Q: What does r²SCAN give for TaIr₃ (#194)?
A: The D(E) averaged from about 0.4 eV below to about 0.4 eV above EF is 0.362 states/eV per atom.

Task: estimate the optB86b-vdW result for Hf2IrPdSi2 (Pmc21) (1 + 1 superlattice).
Answer: D(E) averaged from about 0.4 eV below to about 0.4 eV above EF 0.514 states/eV per atom

Task: estimate the r²SCAN result for Ca₄AgAuO₆ (#12) (2/2 SL).
Answer: D(E) averaged from about 0.4 eV below to about 0.4 eV above EF 0.128 states/eV per atom

Q: What does WC+SOC give for MgPtGa (#194)?
A: The D(E) averaged from about 0.4 eV below to about 0.4 eV above EF is 0.315 states/eV per atom.

Q: What does MS-B86bl give for Nb₅RuSiGe (#115) (2/2 SL)?
A: The D(E) averaged from about 0.4 eV below to about 0.4 eV above EF is 0.490 states/eV per atom.

Task: estimate the PBEsol result for HfZrCN (#164) (4/4 SL).
Answer: D(E) averaged from about 0.4 eV below to about 0.4 eV above EF 0.226 states/eV per atom

Task: estimate the optB86b-vdW result for HfScNb2 (Cmm2).
Answer: D(E) averaged from about 0.4 eV below to about 0.4 eV above EF 1.526 states/eV per atom

Q: What does LDA give for W₂SiGe₃ (#38)?
A: The D(E) averaged from about 0.4 eV below to about 0.4 eV above EF is 0.240 states/eV per atom.

Task: estimate the r²SCAN result for MoGeO₂ (#166).
Answer: D(E) averaged from about 0.4 eV below to about 0.4 eV above EF 0.326 states/eV per atom

Q: What does PBEsol give for ZrNb₂N (#129)?
A: The D(E) averaged from about 0.4 eV below to about 0.4 eV above EF is 0.780 states/eV per atom.

Q: What does SCAN+rVV10 give for VPt (#123)?
A: The D(E) averaged from about 0.4 eV below to about 0.4 eV above EF is 0.681 states/eV per atom.

Task: estimate the WC result for LaCoGe₂Si (#107).
Answer: D(E) averaged from about 0.4 eV below to about 0.4 eV above EF 0.387 states/eV per atom

Q: What does MGGAC give for In₂Al₂PNSb₂ (#25) (1/1 SL)?
A: The D(E) averaged from about 0.4 eV below to about 0.4 eV above EF is 0.132 states/eV per atom.

Task: estimate the r²SCAN result for Mg2TaPt3 (P4/mmm).
Answer: D(E) averaged from about 0.4 eV below to about 0.4 eV above EF 0.392 states/eV per atom

Q: What does TPSS give for Sc2TaNbN4 (R3m) (1 + 1 superlattice)?
A: The D(E) averaged from about 0.4 eV below to about 0.4 eV above EF is 0.087 states/eV per atom.

Q: What does HISS give for TiHfCN (#12)?
A: The D(E) averaged from about 0.4 eV below to about 0.4 eV above EF is 0.228 states/eV per atom.